formula, space group, theory, remark, result
BaFe2TeO6, Cmc21, r²SCAN, -, largest atomic magnetic moment 3.58 μ_B; magnetization 0.00 T; FM stabilisation energy against the most favourable competing order -290 meV per magnetic atom
YNiHfN3, R3m, r²SCAN, -, largest atomic magnetic moment 1.26 μ_B; magnetization 0.00 T; FM stabilisation energy against the most favourable competing order -5 meV per magnetic atom
Mn3FeIrPd3, P4mm, r²SCAN, the magnetic order is undecided, largest atomic magnetic moment 3.89 μ_B; magnetization 0.83 T; magnitude of the spin polarisation P at the Fermi energy 21 %; FM stabilisation energy against the most favourable competing order -105 meV per magnetic atom
CaTiC, P4/nmm, r²SCAN, -, largest atomic magnetic moment 0.09 μ_B; magnetization 0.01 T; magnitude of the spin polarisation P at the Fermi energy 22 %
Mn2NbSn, Fm-3m, r²SCAN, -, largest atomic magnetic moment 3.50 μ_B; magnetization 0.96 T; magnitude of the spin polarisation P at the Fermi energy 34 %; FM stabilisation energy against the most favourable competing order 174 meV per magnetic atom
CuSiO3, P21/m, r²SCAN+U, -, largest atomic magnetic moment 0.72 μ_B; magnetization 0.00 T; FM stabilisation energy against the most favourable competing order -3 meV per magnetic atom
Mn2VSbTe2, Cmcm, r²SCAN+rVV10, -, largest atomic magnetic moment 4.17 μ_B; magnetization 0.00 T; magnitude of the spin polarisation P at the Fermi energy 0.00 %; FM stabilisation energy against the most favourable competing order -80 meV per magnetic atom
MnAl3N4, Cm, r²SCAN, the magnetic order is undecided, largest atomic magnetic moment 3.06 μ_B; magnetization 0.00 T
MnAlN2, I-42d, r²SCAN, the magnetic order is undecided, largest atomic magnetic moment 3.08 μ_B; magnetization 0.00 T; magnitude of the spin polarisation P at the Fermi energy 0.00 %
Nb3V2Ge, P21/m, r²SCAN, -, largest atomic magnetic moment 1.04 μ_B; magnetization 0.00 T; magnitude of the spin polarisation P at the Fermi energy 0.00 %; FM stabilisation energy against the most favourable competing order -5 meV per magnetic atom
Sr3Sc3Sb4, C2/m, r²SCAN, the magnetic order is undecided, largest atomic magnetic moment 0.39 μ_B; magnetization 0.00 T; magnitude of the spin polarisation P at the Fermi energy 0.00 %; FM stabilisation energy against the most favourable competing order -1 meV per magnetic atom
Cs4Mn3(AsF6)F9, Cmcm, r²SCAN+U, -, largest atomic magnetic moment 4.24 μ_B; magnetization 0.00 T
Mo2S5, Cmcm, r²SCAN+rVV10, -, largest atomic magnetic moment 0.61 μ_B; magnetization 0.00 T; magnitude of the spin polarisation P at the Fermi energy 0.00 %; FM stabilisation energy against the most favourable competing order -26 meV per magnetic atom
Y2CuHfO6, Pc, r²SCAN, -, largest atomic magnetic moment 0.51 μ_B; magnetization 0.00 T; FM stabilisation energy against the most favourable competing order -108 meV per magnetic atom
Cu5FeSc6O13, P3m1, r²SCAN+U, -, largest atomic magnetic moment 4.04 μ_B; magnetization 0.00 T; FM stabilisation energy against the most favourable competing order -24 meV per magnetic atom
CuMoO4, C2/m, r²SCAN, -, largest atomic magnetic moment 0.66 μ_B; magnetization 0.00 T; FM stabilisation energy against the most favourable competing order -7 meV per magnetic atom
TiTaF7, P21, r²SCAN+U+rVV10, -, largest atomic magnetic moment 0.77 μ_B; magnetization 0.00 T; FM stabilisation energy against the most favourable competing order -5 meV per magnetic atom
V2GaSn, Cmmm, r²SCAN, -, largest atomic magnetic moment 1.46 μ_B
Ni3NbO6, P-1, r²SCAN+U, -, largest atomic magnetic moment 1.71 μ_B; magnetization 0.06 T; FM stabilisation energy against the most favourable competing order -52 meV per magnetic atom
FeAl2, Fd-3m, r²SCAN, -, largest atomic magnetic moment 1.77 μ_B; magnetization 0.00 T; magnitude of the spin polarisation P at the Fermi energy 0.00 %; FM stabilisation energy against the most favourable competing order -157 meV per magnetic atom
MnAl2Sn, P4/nmm, r²SCAN, -, largest atomic magnetic moment 3.14 μ_B; magnetization 0.00 T; magnitude of the spin polarisation P at the Fermi energy 0.00 %; FM stabilisation energy against the most favourable competing order -66 meV per magnetic atom
LaVAl2, Pmma, r²SCAN, -, largest atomic magnetic moment 1.61 μ_B; magnetization 0.03 T; magnitude of the spin polarisation P at the Fermi energy 11 %
Fe2Rh3Al5, P4/mmm, r²SCAN, -, largest atomic magnetic moment 2.08 μ_B; magnetization 0.00 T; magnitude of the spin polarisation P at the Fermi energy 0.00 %; FM stabilisation energy against the most favourable competing order -30 meV per magnetic atom
ZnHfRuO6, P2/c, r²SCAN, -, largest atomic magnetic moment 1.20 μ_B; magnetization 0.00 T; magnitude of the spin polarisation P at the Fermi energy 0.00 %; FM stabilisation energy against the most favourable competing order -43 meV per magnetic atom
Cr3ZnB, P4mm, r²SCAN, the magnetic order is undecided, largest atomic magnetic moment 2.45 μ_B; magnetization 0.00 T; magnitude of the spin polarisation P at the Fermi energy 0.00 %; FM stabilisation energy against the most favourable competing order -234 meV per magnetic atom
Sc4ZrN2, C2/m, r²SCAN, the magnetic order is undecided, largest atomic magnetic moment 0.44 μ_B; magnetization 0.00 T; magnitude of the spin polarisation P at the Fermi energy 0.00 %; FM stabilisation energy against the most favourable competing order -2 meV per magnetic atom
Sc2Ta2N, P4/nmm, r²SCAN, the magnetic order is undecided, largest atomic magnetic moment 0.16 μ_B; magnetization 0.07 T; magnitude of the spin polarisation P at the Fermi energy 2 %; FM stabilisation energy against the most favourable competing order 1 meV per magnetic atom
CoTi2Te5, P63/mmc, r²SCAN+rVV10, the magnetic order is undecided, largest atomic magnetic moment 0.82 μ_B; magnetization 0.00 T; magnitude of the spin polarisation P at the Fermi energy 0.00 %; FM stabilisation energy against the most favourable competing order -1 meV per magnetic atom
K2ReCl2F4, I4/mmm, r²SCAN, the magnetic order is undecided, largest atomic magnetic moment 1.43 μ_B; magnetization 0.00 T; FM stabilisation energy against the most favourable competing order 0.0 meV per magnetic atom
Co2VO5, C2/m, r²SCAN+U, -, largest atomic magnetic moment 2.54 μ_B; magnetization 0.00 T; FM stabilisation energy against the most favourable competing order -26 meV per magnetic atom
Y3RuO7, C2221, r²SCAN, -, largest atomic magnetic moment 1.56 μ_B; magnetization 0.00 T; FM stabilisation energy against the most favourable competing order -15 meV per magnetic atom
LaCo2As3, Pbcm, r²SCAN+rVV10, the magnetic order is undecided, largest atomic magnetic moment 0.96 μ_B; magnetization 0.13 T; magnitude of the spin polarisation P at the Fermi energy 3 %; FM stabilisation energy against the most favourable competing order 1 meV per magnetic atom